According to DD-RSH-CAM, a vanadium dopant on a La site in A-lanthanum oxide has a d<sub>min</sub>(V–O), q = +2 of 1.68 Å, a V off-site displacement, q = +2 of 0.81 Å, a d<sub>min</sub>(V–O), q = +1 of 1.73 Å, a V off-site displacement, q = +1 of 0.76 Å, a d<sub>min</sub>(V–O), q = 0 of 1.89 Å and a V off-site displacement, q = 0 of 0.71 Å.